Calculated properties

We ran DFT (r2SCAN) on a (112) slab of CaBe2Ge2-type LaNi2As2 (spin-restricted) and found that its surface energy is 0.99 J/m2. When a (10-14) slab of Pd6Al [R-3m] is calculated with DFT (r2SCAN), the surface energy is 1.61 J/m2. When the (20-1) surface of PdGa15Ge4Sb8Te4 [Cm] is calculated with r2SCAN+rVV10, the surface energy is 0.75 J/m2. We ran r2SCAN+rVV10 on a (20-1) slab of Sb3Te2S2 [C2/m] (remark: perhaps lowered by a distortion) and found that its surface energy is 0.20 J/m2. When the (11-20) surface of Y7Ag3 [P63mc] is calculated with DFT (r2SCAN), the surface energy is 1.03 J/m2. When the (100) surface of YAg16In7B8S32 [I-4] is calculated with DFT (r2SCAN) (remark: perhaps lowered by a distortion), the surface energy is 0.61 J/m2. We ran DFT (r2SCAN) on a (21-30) slab of Sc2Al [P63/mmc] and found that its surface energy is 1.42 J/m2. We ran DFT (r2SCAN) on a (001) slab of Zn5Al7 [Pmm2] and found that its surface energy is 0.94 J/m2. When a (20-21) slab of Ti4GaN2 [P63/mmc] is calculated with DFT (r2SCAN), the surface energy is 1.99 J/m2. We ran DFT (r2SCAN) on a (112) slab of Cu6TaO8 [I422] and found that its surface energy is 0.50 J/m2. We ran DFT-PBEsol on a (221) slab of HoIn [Pm-3m] and found that its surface energy is 1.15 J/m2. We ran DFT (r2SCAN) on a (103) slab of La3Co4Si4 [Immm] and found that its surface energy is 1.23 J/m2. When a (11-1) slab of SnTe5 [C2] is calculated with DFT (r2SCAN), the surface energy is 0.15 J/m2. We ran r2SCAN+rVV10 on the (111) surface of CuV2Te4 [Pm] and found that its surface energy is 0.54 J/m2. We ran DFT (r2SCAN) on the (01-3) surface of Al7Ti8NbN16 [P-1] and found that its surface energy is 1.53 J/m2. When a (101) slab of Mg3CdGa8Sn4N16 [I-4m2] is calculated with DFT (r2SCAN) (remark: may be polar), the surface energy is 2.16 J/m2. We ran DFT-PBEsol on the (010) surface of CoNi7Si8 [P-1] (no spin) and found that its surface energy is 2.15 J/m2. When a (01-11) slab of Ba24NiZr5O36 [P-3] (spin-restricted) is calculated with DFT (r2SCAN) (remark: may be polar), the surface energy is 0.81 J/m2. When a (10-16) slab of YPt2Al [P63/mmc] is calculated with DFT (r2SCAN), the surface energy is 1.51 J/m2. When the (100) surface of Ca3Ga2O6 [Pc] is calculated with DFT (r2SCAN), the surface energy is 0.72 J/m2. When a (102) slab of Ca3CuAg2 [Pnma] is calculated with r2SCAN+rVV10, the surface energy is 0.79 J/m2. When a (10-10) slab of AgCuGa2O4 [P-6m2] is calculated with DFT (r2SCAN), the surface energy is 0.88 J/m2. We ran DFT (r2SCAN) on the (01-12) surface of Y2Zn2Te [R-3m] and found that its surface energy is 0.98 J/m2. When a (20-23) slab of Zr2TiN [P63/mmc] is calculated with DFT (r2SCAN), the surface energy is 1.78 J/m2.